First-principles data

We ran r2SCAN ΔSCF on r2SCAN+rVV10 geometries on a C atom (bonded to 3 H and N; one of 8 alike) of intact adsorbed Mo(NMe2)4 on bare Ru(0001) surface (at a coverage of 0.99/nm²) (remark: not checked against measurements) and found that its core-level C 1s binding-energy shift (relative to C bonded to 3 H and N in gaseous Mo(NMe2)4, after adding the adsorbate-free surface's work function) is 0.01 eV, its initial-state part of the C 1s shift (relative to C bonded to 3 H and N in gaseous Mo(NMe2)4, after adding the adsorbate-free surface's work function) is 2.20 eV and its final-state (screening) part of the C 1s shift (relative to C bonded to 3 H and N in gaseous Mo(NMe2)4, after adding the adsorbate-free surface's work function) is -2.19 eV.
When the $\mathrm{H_{i}}$–$\mathrm{C_{O}}$ pair in monoclinic HfO$_{2}$ (charge +1, on the O site with 3 Hf at 2.04 to 2.14 Å, atom: C with 1 H at 1.09 Å, 1 O at 1.53 Å and 3 Hf at 2.18 to 2.84 Å, part of the defect) is calculated with HSE06 ΔSCF on r2SCAN geometries (remark: such values missed their lab check), the C 1s core-level binding energy shift relative to interstitial C in charge state +4 is -8.63 eV.
We ran PBEsol ΔSCF on r2SCAN+rVV10 geometries on a C atom (in a molecule with no bond to the surface; bonded to H, C and N; one of 2 alike) of intact adsorbed imidazole on (101) face of alpha-cristobalite SiO$_{2}$ carrying 4.9 hydroxyls per square nanometre as single silanols (at a coverage of 0.61/nm²) (remark: not checked against measurements) and found that its core-level C 1s binding-energy shift (relative to C bonded to H, C and N in gaseous imidazole, 1.37 and 1.37 Å from its heavy neighbours) is -0.10 eV.
We ran HSE06 ΔSCF on r2SCAN+rVV10 geometries on a C atom (in CH3Ga; bonded to 3 H and Ga) of reacted GaMe3 (split into CH3Ga (on O) and 2 × CH3 (on Al)) on Al$_{2}$O$_{3}$(0001) (α phase, clean surface) (at a coverage of 0.73/nm²) (remark: not checked against measurements; other products may be lower) and found that its shift in carbon 1s binding energy from that of carbon bonded to 3 H and Ga in trimethylgallium vapour is -0.48 eV.
We ran PBEsol ΔSCF on r2SCAN+rVV10 geometries on a C atom (bonded to 3 H and C; C-C 1.52 Å) of intact adsorbed AlMe2(OiPr) on InGaZnO$_{4}$ (amorphous, bare surface) (at a coverage of 0.86/nm²) (remark: not checked against measurements; one small patch, and a learned potential made the glass) and found that its C 1s XPS chemical shift vs. C bonded to 3 H and one C in gaseous Me2Al(OiPr) is -0.36 eV.
When a C atom (in CH3; bonded to 3 H, and to Ir of the surface; one of 2 alike) of reacted InMe3 (split into CH3In (on Ir) and 2 × CH3 (on Ir)) on bare Ir(111) surface (at a coverage of 0.98/nm²) is calculated with RPBE ΔSCF on r2SCAN+rVV10 geometries (remark: not checked against measurements; other products may be lower), the chemical shift ΔE$_{b}$ of the C 1s core level, vacuum-referenced by adding the adsorbate-free surface's work function, relative to C bound to 3 H and In in an isolated In(CH3)3 molecule is -1.13 eV.
When a C atom (bonded to 2 H, O and C) of intact adsorbed EtOH on Mo(110)-(2×1)-O (θ = 1/2, 3-fold hollow sites) (at a coverage of 0.89/nm²) is calculated with PBEsol ΔSCF on r2SCAN+rVV10 geometries (remark: not checked against measurements), the core-level C 1s binding-energy shift (relative to C bonded to 2 H, O and C in gaseous EtOH, after adding the adsorbate-free surface's work function) is -0.48 eV.
We ran HSE06 ΔSCF on r2SCAN+rVV10 geometries on a C atom (in CH2O2; bonded to H and 2 O, and to Si of the surface) of reacted HCOOH (inserted into a surface Si-Si bond) on Si(100)-(2×1):H,OH with one of each on every dimer and all OH along the same edge of the row (at a coverage of 0.85/nm²) (remark: not checked against measurements; other products may be lower) and found that its ΔE$_{b}$(C 1s) relative to the C site with bonds to H and 2 O in an isolated HCOOH molecule is -4.21 eV.
We ran PBEsol ΔSCF on r2SCAN+rVV10 geometries on a C atom (in C8H24N4Ta; bonded to 3 H and N; one of 8 alike) of reacted Ta(NMe2)5 (split into C8H24N4Ta (on Co and Si) and C2H6N (on Si)) on Si-terminated bare CoSi$_{2}$(111) surface (outermost trilayer Si-Co-Si) (at a coverage of 0.91/nm²) (remark: not checked against measurements; other products may be lower) and found that its C 1s core-electron binding energy shift ΔCEBE relative to C with 3 H and N as bonded neighbours in Ta(NMe2)5 vapour, after adding the work function of the surface without the adsorbate is -0.35 eV.
We ran PBEsol ΔSCF on r2SCAN+rVV10 geometries on a C atom (in C4H8O; bonded to H, O and C, and to N of the surface) of reacted butanal (inserted into a surface Si-N bond) on amorphous Si3N4 with 4.3 NH2 and 4.3 NH per nm² (coverage 0.86 per nm²) (remark: not checked against measurements; one small patch, and a learned potential made the glass; the surface is metastable, as it has a lower form; other products may be lower) and found that its core-level C 1s binding-energy shift (relative to C bonded to H, O and C in gaseous butanal) is -2.67 eV.
When a C atom (bonded to 3 H and C) of intact adsorbed BuOH on bare TiN(100) (coverage 0.86 per nm²) is calculated with PBEsol ΔSCF on r2SCAN+rVV10 geometries (remark: not checked against measurements; the hole is probably overscreened in this small cell), the core-level C 1s binding-energy shift (relative to C bonded to 3 H and C in gaseous BuOH, after adding the adsorbate-free surface's work function) is -1.49 eV.
We ran PBEsol ΔSCF on r2SCAN+rVV10 geometries on a C atom (in C5H5; bonded to H and 2 C, and to Rh of the surface; one of 5 alike) of reacted MgCp2 (split into C5H5Mg (on Rh) and C5H5 (on Rh)) on bare Rh(111) surface (at a coverage of 1.01/nm²) (remark: not checked against measurements; other products may be lower) and found that its core-level C 1s binding-energy shift (relative to C bonded to H, 2 C and Mg in gaseous MgCp2, after adding the adsorbate-free surface's work function) is -0.61 eV.